otherwise uncovered silicon (001) surface with 2×1 periodicity, reaction SiHCl* → Si* + HCl(g) (elimination from an adsorbed fragment; the group's Cl leaves with one of its own H atoms) bridging neighbouring atoms of two dimers in one row (Si and Si), 2.36 nm² supercell by RPBE//r²SCAN+rVV10 (remark: not checked against measurements; a state with two lone dangling bonds may have a lower, spin-polarized form) → reaction energy to the separated products 1.62 eV
an extra In atom in fluorosilicate glass (SiOF) with 7% F, charge +1, mean over cells by DFT-r2SCAN (remark: the glass is a bond-switching model) → q_Bader(In) at the migration saddle 0.94 e, M_tot (migration transition state) 0 Bohr magnetons, shortest interatomic distance to In at the migration transition state 2.52 Å, network deformation energy of the glass in the activated state of the diffusion hop 0.81 eV
molecular O2 at an interstitial site in a-Ga-Zn-O (Ga:Zn atomic ratio 5:1), site beside a cavity, triplet O2 when q = 0, no metal–O bond at either end by HSE06 (relaxed in HSE06) (remark: a learned potential made the glass; not checked against measurements, and a related check on crystals missed; one site in one model) → (2-/0) defect level below the bottom of the conduction band 1.09 eV, (-/0) defect level below the bottom of the conduction band 1.31 eV, (2-/-) defect level below the bottom of the conduction band 0.87 eV
[PbCl4(H2O)]2− in water, roughly square pyramidal, singlet by B3LYP-D4/C-PCM with no outer waters → bond distance d(O–H) for the H with the most positive atomic charge 0.982 Å, zero-point vibrational energy 69.1 kJ mol⁻¹, coordination number of lead 5
cubic W in Im-3m, Ag dissolved by PBEsol on r²SCAN geometries (remark: the same calculation in r2SCAN missed its lab check on differences between solutes) → equilibrium activation energy for diffusion by the vacancy mechanism, relative to its most stable site 4.64 eV
WO2Cl2 in Pmc21 by r²SCAN+rVV10//rev-vdW-DF2 (remark: not checked against measurements; has imaginary modes) → formation energy from the elements (from solid W and O₂ gas and Cl₂ gas) -1.80 eV atom⁻¹
single gas-phase pair of neutral Fe and W atoms, most stable electronic state found, E = 0 for the dissociated atoms by scalar-relativistic MP2 (remark: not checked against measurements) → interaction energy at a separation of 0.4 Å 4705.6 eV, interaction energy at a separation of 0.45 Å 3268.5 eV, interaction energy at a separation of 0.5 Å 2334.7 eV, interaction energy at a separation of 0.6 Å 1253.0 eV, interaction energy at a separation of 0.7 Å 679.6 eV, interaction energy at a separation of 0.8 Å 373.0 eV
thermal ALD Rh on Rh(111), pulse sequence [RhCl(CO)2]2 → O2 → NH3, doses: 10 Pa for 2 s then 100 Pa for 10 s then 100 Pa for 10 s, with 5 s purges by a mean-field microkinetic model on RPBE//rev-vdW-DF2 (worse than guessing on published processes) (remark: this model missed its lab check; depends on steps whose barriers are unknown; the model has no sink for the precursor's carbon, so any that stays limits growth; unlimited, CVD-like growth from an endless supply of gas; the outcome rests on a by-product's vapour pressure, which is very unsure) → net number of Rh atoms deposited per unit area per cycle at 400 °C 2600 atoms/nm²
monolayer H-MoSTe (Te-Mo-S from bottom to top) on monolayer WSe2 with AbA CaC stacking, stacking sequence read from the bottom up, capital letters denote anions, lattice-matched by strain by rev-vdW-DF2 with spin-orbit coupling (remark: not checked against measurements) → E_VBM − E_vac (top-side vacuum, k at 0.06 of Γ→K) -6.143 eV, VBM weight on layer 1 from the bottom 2 %, VBM weight on layer 2 from the bottom 98 %, EC − E_vac,top at 0.59 of the Γ→K path -5.231 eV, fraction of the CBM state localized on layer 1 from the bottom 56 %, fraction of the CBM state localized on layer 2 from the bottom 44 %
hydrogen-terminated Si(001)-2×1 surface, in-plane strain +3.0% (positive = tensile), neutral In atom on Si's site, 2.51 nm² supercell by r²SCAN+rVV10 (remark: this method missed its lab check) → segregation energy from layer 9 to the surface layer, negative if favorable 0.09 eV, ΔE_seg (L9 → L2), <0 favourable -0.11 eV, E(layer 3, between dimer rows) − E(layer 9) -0.33 eV, third-layer segregation energy under a dimer row, referenced to the ninth layer, negative if favourable 0.26 eV, segregation energy from the ninth to the fourth atomic layer (between the dimer rows), negative if favourable -0.19 eV, E_seg, 9th → 4th layer, under a dimer row (negative if favorable) 0.22 eV
LiPd2Sn in Fm-3m, averaged over orientations, single crystal with fully diffuse surfaces by r²SCAN with spin–orbit coupling + a Boltzmann size-effect model (remark: not checked against measurements; its bulk resistivity comes from a calculation that missed its lab check; the phonons aren't converged; the lattice has imaginary phonons at 295 K in one or more functionals) → resistivity at 295 K for a film thickness of 5 nm 17.8 μΩ cm, resistivity at 295 K for a film thickness of 10 nm 13.8 μΩ cm, resistivity at 295 K for a film thickness of 20 nm 11.5 μΩ cm, resistivity at 295 K for a film thickness of 50 nm 10.1 μΩ cm
N at the Σ13 (510)[001] symmetric tilt grain boundary in fcc Cu, most stable site, one solute atom per 0.98 nm² by DFT-r2SCAN → shortest N-Cu distance from the solute 1.92 Å, Bader charge of solute N -1.25 e, Voronoi cell volume of the N solute 8.1 Å^3
the reaction Al(CH2CHCH2)I2* → AlI2* + CH2CHCH2* on Al/Co-terminated CoAl(110) by rev-vdW-DF2 (remark: this method missed its lab check; an adsorbate has partly split; close to its periodic image, so may depend on the cell's size; only an estimate, as no saddle converged) → Ea from the adsorbed reactant 0.66 eV
TiN(111) with a full monolayer of O at the next-layer N lattice sites and 1/3 ML H bonded to O, reaction O-H* + RuCpEt(CO)2 → O-Ru(C5H5)(CO)2* + C2H6 (RuCpEt(CO)2 = dicarbonyl(cyclopentadienyl)(ethyl)ruthenium), cell footprint 0.93 nm², gas pressure set to 10 Pa by transition-state theory on r²SCAN+rVV10 (remark: this method missed its lab check on sticking probabilities; a structure isn't fully relaxed; with estimated vibrations) → log10(net TOF / s⁻¹) at 150 °C, without competing reactions -24.3, log10(net TOF / s⁻¹) at 250 °C, without competing reactions -20.2, log10(net TOF / s⁻¹) at 350 °C, without competing reactions -17.4, log10(net TOF / s⁻¹) at 450 °C, without competing reactions -15.3
otherwise clean Si(001)-2×1, with one P atom just under the site, reaction H* + H* → H2(g) (recombinative desorption) at neighbouring atoms of two dimers in one row (Si-H and Si-H), 2.36 nm² cell by r²SCAN+rVV10 (remark: a bare dimer is flat rather than buckled in some state; its electronic state is in doubt) → ZPVE correction to the activation barrier -0.09 eV
α-cristobalite SiO2(101) slab bearing 4.9 single silanols (≡Si-OH) per square nanometer of surface, band of the antisymmetric C-H stretch of CH3 bonded to O (6 modes per cell) at the reacting site after the step O-H* + Hf(OMe)4 → O-Hf(OMe)3* + MeOH, 1.6 nm² surface cell by r²SCAN+rVV10 (remark: such values missed their lab check in r2SCAN+rVV10; the product may have lower forms) → ω_harm (lowest mode of the band) 3049 1/cm, maximum harmonic wavenumber among the band's modes 3068 1/cm